Formula & Space group & Case & Functional & Remark & Result \\
\hline
GeSi$_{2}$ & I$\bar{4}$m2 & -3% biaxial strain in the (001) plane, other dimensions held & SCAN & - & energy relative to the unstrained cell 27.35 meV/atom; mean in-plane stress, positive in tension -7.407 GPa \\
Mg$_{3}$ZnSe$_{2}$Te$_{2}$ & Amm2 & - & PET-OMAD-S (machine-learned potential) & without LO-TO splitting & top optical phonon 292 cm-1 \\
B$_{3}$As$_{2}$Sb & Imm2 & +1.5% uniaxial strain along [010] & r2SCAN & - & volume 15.3 Å³/atom \\
Ga$_{4}$PAs$_{2}$Sb & P$\bar{4}$m2 & - & PET-OMat-S (machine-learned potential) & - & shear modulus (Hill average) 36.71 GPa; Young's modulus (Hill average) 90.91 GPa; elastic constant C11 112.8 GPa; elastic constant C12 20.93 GPa; elastic constant C13 40.55 GPa; elastic constant C33 91.16 GPa \\
Zn$_{2}$Hf$_{2}$SO$_{5}$ & P1 & - & r2SCAN & - & volume 12.9 Å³/atom \\
Sc$_{4}$InGeC$_{2}$ & P$\bar{6}$m2 & - & PBEsol & without LO-TO splitting & top optical phonon 552 cm-1 \\
Nb$_{4}$AuSiC$_{2}$ & P$\bar{6}$m2 & - & r2SCAN & - & energy of formation -0.56 eV/atom \\
YSc3P4 & Pm-3m & - & PBEsol & - & energy of formation -1.55 eV/atom \\
wolframite-type scandium niobate & - & +1% uniaxial strain along [001] & r2SCAN+SOC & - & energy relative to the unstrained cell 0.783 meV/atom; uniaxial stress, positive in tension 2.168 GPa \\
In$_{3}$Al$_{2}$N$_{3}$P$_{2}$ & R3m & on the lattice of Ga3Al2N3P2 & r2SCAN+SOC & - & density of states within about 0.2 eV of the Fermi level 0.073 states/eV per atom \\
ordered Cd$_{0.25}$Mg$_{0.75}$Te & Pmm2 & - & PET-OMat-S (machine-learned potential) & - & volume 35.0 Å³/atom \\
Y$_{2}$NiZn & P4/mmm & - & HSE06 & without LO-TO splitting & top optical phonon 163 cm-1 \\